{"formula": "CH2NH* → CH2* + NH* on Hf/N-terminated HfN(100)", "xc": "r2SCAN+rVV10//rev-vdW-DF2", "remark": "not checked against measurements; the program warned about an electronic state", "reaction energy E_rxn, non-interacting separate adsorbates [eV]": 0.27}
{"formula": "amorphous Si3N4 film surface with NH2 and NH site densities of 4.3 and 4.3 nm⁻², respectively", "case": "tetrakis(dimethylamido)hafnium adsorbed on a full inhibitor layer of butyltrihydroxysilane (bound by Si(nBu)(OH)3 + NH2* → SiC4H11O3* + NH3; 3.4 per nm²), 1.16 nm² cell", "xc": "transition-state theory on r2SCAN+rVV10", "remark": "not checked against measurements; one patch of a glass that a learned potential made; the slab has a lower form; with estimated vibrations", "Arrhenius activation energy Ea,des for desorption of the intact molecule, T = 250 °C [eV]": 0.69, "log10(A_des / s⁻¹) for molecular desorption at 250 °C": 19.1, "log10 of the molecular desorption rate constant in s⁻¹ at 150 °C": 10.9, "log10 of the molecular desorption rate constant in s⁻¹ at 250 °C": 12.5}
{"formula": "MgO", "case": "As_Mg defect, charge +1, no free-carrier scattering, 1e20 defects/cm³", "xc": "HSE06 (partly with r2SCAN force constants) + T-matrix and Boltzmann transport", "remark": "the same calculation in r2SCAN missed its lab check on dopants that give free carriers; the defect's scattering is probably a little low", "phonon thermal conductivity at 200 K [W/m·K]": 65.6, "phonon thermal conductivity at 400 K [W/m·K]": 33.6, "phonon thermal conductivity at 600 K [W/m·K]": 21.9}
{"formula": "gas-phase dissociative ionization e⁻ + Hf(iPr)Cl3 → Hf(iPr)Cl2⁺ (rearranged) + Cl + 2 e⁻", "xc": "B2GP-PLYP-D3(BJ)//ωB97X-D3(BJ)", "remark": "not checked against measurements", "reaction threshold energy from thermochemistry at 0 K [eV]": 12.03}
{"formula": "isolated system of one neutral phosphorus atom and one neutral lead atom", "case": "lowest electronic state found, relative to the separate atoms", "xc": "scalar-relativistic MP2", "remark": "not checked against measurements; lacks spin-orbit coupling, which matters here", "E_int at R = 1 Å [eV]": 146.7, "E_int at R = 1.1 Å [eV]": 94.80, "E_int at R = 1.2 Å [eV]": 62.10, "E_int at R = 1.3 Å [eV]": 40.70, "E_int at R = 1.4 Å [eV]": 26.29, "E_int at R = 1.5 Å [eV]": 16.44}
{"formula": "In2O3 with an amorphous structure", "case": "O atom (bonded to 3 In at 2.14 to 2.27 Å), defect-free, quenched sample 2", "xc": "LAK on r2SCAN geometries", "remark": "such values missed their lab check; a learned potential made the glass; the sign means little, as η is near 1", "oxygen-17 quadrupolar coupling C_Q [MHz]": -3.48}
{"formula": "low-density a-InGaZnO4 (ρ = 5.53 g/cm³)", "case": "In atom (with a share of the trapped electrons; neighbours O at 2.08, 2.09 and 2.13 Å; nearest metal In at 2.81 Å; 4.34 Å from the defect) at interstitial H (charge -1; as a hydroxyl; nearest metals Zn at 2.3 Å, In at 2.5 Å, In at 2.6 Å, In at 3.0 Å and Ga at 3.5 Å)", "xc": "HSE06 on r2SCAN geometries", "remark": "such values missed their lab check, which had only other elements; a learned potential made the glass; metals trap two of the electrons, and in HSE06 such forms are almost never as stable as charge +1; includes a lasting rearrangement of the glass", "¹¹⁵In nuclear quadrupole coupling constant (C_Q) [MHz]": -233, "electric field gradient asymmetry parameter": 0.39}
{"formula": "clean Ru(0001) surface", "case": "F atom (bonded to C, and to Ru of the surface) of intact adsorbed CH3F, coverage 0.99 per nm²", "xc": "r2SCAN ΔSCF on r2SCAN+rVV10 geometries", "remark": "its lab check passed, but had no case like this", "F 1s core-level binding energy (CLBE, Fermi-level reference, aligned to one measured peak) [eV]": 686.39}
{"formula": "4H-SiC", "sg": "P63mc", "case": "Ti on Si's site, 4H polytype, charge -1, spin 1/2, on the quasi-cubic site of Si, about C1 symmetry, nucleus: Si with 4 C at 1.84 to 1.91 Å, 3.02 Å from the atom with the most spin", "xc": "r2SCAN on HSE06 geometries", "remark": "not fully relaxed; sensitive to the k-mesh", "Voronoi spin population of the atom [electrons]": 0.011}
{"formula": "low-cristobalite SiO2(101) with 4.9 single silanol groups per square nanometre", "case": "reaction O-SiMe2(NMe2)* + O3 → O-SiMe(NMe2)(CH2-OOOH)* (oxidant's insertion; following O-H* + SiMe2(NMe2)2 → O-SiMe2(NMe2)* + HNMe2; the grafted Si is bonded to one O of the surface), 1.63 nm² cell", "xc": "RPBE//r2SCAN+rVV10", "remark": "not checked against measurements; an electron probably moves on adsorption; one determinant describes ozone poorly; the surface has already gained unpaired spins", "barrier height referenced to the adsorbed state [eV]": 1.06}
{"formula": "F-covered Pt(111) (0.9 F atoms per nm² on the terrace)", "case": "etch step *PtF + *F → PtF2(g) (the Pt is an adatom, and takes F from the terrace), 1.07 nm² cell", "xc": "RPBE//r2SCAN+rVV10", "remark": "not checked against measurements; its electronic state is in doubt", "reaction energy to the adsorbed product in its lowest form found [eV]": 0.23}
{"formula": "Rh(CH2CHCH2)3 adsorbate on Rh(111)", "xc": "optB88-vdW//rev-vdW-DF2", "remark": "the same calculation in rev-vdW-DF2 missed its lab check", "energy of adsorption (negative = exothermic) [eV]": -1.33, "E_form (ref. Rh(s), CH4(g), H2(g)) [eV]": 9.03}